Calculated properties

As measured, Al (Fm-3m) has a mean surface energy of 0.98 J/m² (solid-vapor surface). RPBE gives Al(001) surface (t_film = 6.1 Å) a surface energy γ of 0.89 J m-2.
revPBE predicts that the (111) surface of NaTl-type LiZn in Fd-3m (14.2 Å film) (remark: doubtful: the k-mesh, or the interpolation on it, may be too coarse) has an electronic DOS in a window of about ±0.2 eV centered on the Fermi energy of 0.331 states/eV per atom.
PET-MAD-S 1.6 (machine-learned potential) predicts that the (0001) surface of covellite CuS in P63/mmc (5.4 Å film) has a surface energy γ of 0.72 J m-2.
PBEsol predicts that the (11-20) surface of alpha-LiGaO2 in R-3m (7.3 Å film) has an electron affinity χ of 3.37 eV.
HSE06 gives Cd5HgS3Se3 in No. 6 a calculated energy band gap of 1.32 eV.
LDA gives the point defect Sn_Nb in NbW3Te8 in No. 6 (1 out of 4) an electronic DOS in a window of about ±0.4 eV centered on the Fermi energy of 0.381 states/eV per atom.
r2SCAN gives Zr2TaC3 in No. 164 a volume per atom of 12.4 A^3/atom.
LDA gives BiSbSe3 in No. 160 a c44 of 35.66 GPa, a Γ-point frequency of the computational cell's topmost phonon branch of 195.9 cm^-1 and a ν (Hill average) of 0.244.
PBE predicts that As substituting for P in zinc-blende AlP in F-43m (1 in 27) has a substitution energy of 0.36 eV.
WC predicts that HfZrN2(11-20) surface in No. 187 (t_film = 4.8 Å) (remark: doubtful: it includes the strain energy of another functional's geometry) has a surface energy γ of 2.88 J m-2.
PBE gives GaAlAs2(11-20) surface in No. 156 (t_film = 10.0 Å) (remark: doubtful: it includes the strain energy of another functional's geometry) a surface energy γ of 0.56 J m-2.
PBE gives MoWSe6 in No. 103 (remark: doubtful: it includes the strain energy of another functional's geometry) a ΔE_mix vs. P4/ncc WSe3 and P4/ncc MoSe3 of -0.692 meV atom⁻¹.
SevenNet-l3i5 (machine-learned potential) gives the point defect Li_i^{0} in monoclinic InGaO3 in No. 12 (30-atom cell, μ_i = μ_i(pure element)) an E_f of -0.93 eV.
LDA predicts that the point defect La_Ba in BaSrCuO2Br in No. 160 (1 out of 4) has a unit cell dimension a of 4.096 Å, a unit cell dimension c of 27.51 Å, an average distance from the dopant site to its 3 nearest neighbors of 2.226 Å and a relative variation of the volume per atom of -1.962 %.
PET-MAD-S 1.6+D3(BJ) (machine-learned potential) gives the (11-20) surface of Sr2CaF6 in P-3m1 (5.9 Å film) a surface energy γ of 0.79 J m-2.
rigid-ion Morse (force field) gives SrCa3O4(010) surface in No. 12 (t_film = 8.6 Å) a surface energy γ of 1.32 J m-2.